| Formula | Symmetry | Functional | Result |
|---|---|---|---|
| CaIn2F8 | C2/m | r2SCAN | electron density of states mass 0.48 m_e; effective density of conduction states at 300 K 8.4e+18 per cm³; distance to the next conduction band 2.91 eV; hole mass 5.1 m_e; hole density of states mass 11 m_e; effective density of valence states at 300 K 8.9e+20 per cm³ |
| Cs2U2S5 | Cmce | r²SCAN+rVV10 | electron density of states mass 5.9 m_e; effective density of conduction states at 300 K 3.6e+20 per cm³; distance to the next conduction band of its spin 0.01 eV; hole mass 11 m_e; hole density of states mass 6.8 m_e; effective density of valence states at 300 K 4.4e+20 per cm³ |
| YPd2F11 | I4/mcm | r2SCAN | electron density of states mass 1.5 m_e; effective density of conduction states at 300 K 4.7e+19 per cm³; distance to the next conduction band 0.00 eV; hole mass 3.8 m_e; hole density of states mass 4.4 m_e; effective density of valence states at 300 K 2.3e+20 per cm³ |
| C32H32ClN4O4Ru2 | I-4 | r²SCAN+rVV10 | electron density of states mass 13 m_e; effective density of conduction states at 300 K 1.2e+21 per cm³; distance to the next conduction band of its spin 0.13 eV; hole density of states mass 13 m_e; effective density of valence states at 300 K 1.2e+21 per cm³; distance to the next valence band of its spin 0.32 eV |
| Na2TlAsCl6 | R3 | r²SCAN+rVV10 | electron density of states mass 7.6 m_e; effective density of conduction states at 300 K 5.2e+20 per cm³; distance to the next conduction band 0.00 eV; hole mass 0.94 m_e; hole density of states mass 0.90 m_e; effective density of valence states at 300 K 2.1e+19 per cm³ |
| zirconia | C2/m | r2SCAN | electron density of states mass 1.6 m_e; effective density of conduction states at 300 K 5.1e+19 per cm³; distance to the next conduction band 0.70 eV; hole mass 2.6 m_e; hole density of states mass 3.3 m_e; effective density of valence states at 300 K 1.5e+20 per cm³ |
| PaHfMoO6 | P-31c | r²SCAN+U | electron density of states mass 23 m_e; effective density of conduction states at 300 K 2.8e+21 per cm³; distance to the next conduction band of its spin 0.00 eV; hole mass 4.8 m_e; hole density of states mass 7.4 m_e; effective density of valence states at 300 K 5e+20 per cm³ |
| Rb2PbUO6 | Fm-3m | r2SCAN | electron density of states mass 10 m_e; effective density of conduction states at 300 K 8e+20 per cm³; distance to the next conduction band 0.05 eV; hole mass 1.7 m_e; hole density of states mass 13 m_e; effective density of valence states at 300 K 1.2e+21 per cm³ |